At the HSE03+SOC level, Ru2In3Pb [#51] shows a calculated energy gap of 0.00 eV.
According to WC, lead cyanamide [#194] has a calculated energy gap of 0.62 eV.
According to HSE06, Sc3As2Se [#164] (lattice fixed to that of Sc3As2S) has a calculated energy gap of 0.00 eV.
According to HSE06, K3GaP2 [#15] has a calculated energy gap of 1.94 eV.
At the HSE06 level, rhombohedral lanthanum orthoferrite [#167] (-2% axial strain in the [11-20] direction) (remark: doubtful) shows a calculated energy gap of 1.85 eV.
At the r2SCAN level, Ni4Zn3 [#139] shows a calculated energy gap of 0.00 eV.
At the HSE06 level, MgZn2Hg2Te5 [#44] shows a calculated energy gap of 1.24 eV.
At the r2SCAN level, Ti4PtNiAl6 [Imm2] (+0.5% biaxial strain in the (001) plane) shows a calculated energy gap of 0.00 eV.